## OsY$_{3}$ [Pnma]
r2SCAN results
elastic modulus c$_{11}$: 109 GPa
elastic modulus c$_{12}$: 50.9 GPa
elastic modulus c$_{13}$: 55.7 GPa
elastic modulus c$_{22}$: 103 GPa
elastic modulus c$_{23}$: 40.3 GPa
elastic modulus c$_{33}$: 99.8 GPa